Calculations on In–O bond cleavage in InCl2(H2O)-OIn(OH)2(H2O) (a cluster model of In2O3) by F⁻ in aqueous solution (3 extra explicit H2O, [etchant] = 1 M, incoming ligand coordinates to the metal first) with ωB97M-V/SMD//B3LYP-D4 (remark: this method missed its lab check; includes the metal's uptake of water; the metal may hold too few waters; forms with a further bridge, which can be much lower, were left out) yield an electronic energy ΔE of the prereaction complex referenced to the free reactants of -141.1 kJ/mol, a relative electronic energy of TS1 (In–F bond forming, separated reactants = 0) of -100.2 kJ/mol, a ΔEel of the intermediate vs. separated reactants (scissile bond intact, new non-aqua ligand on the metal) of -144.2 kJ/mol, an electronic energy of the indium–oxygen bond cleavage transition state (TS2) referenced to the infinitely separated reactants of -102.1 kJ/mol and an electronic energy of the product complex relative to the isolated reactants of -102.2 kJ/mol.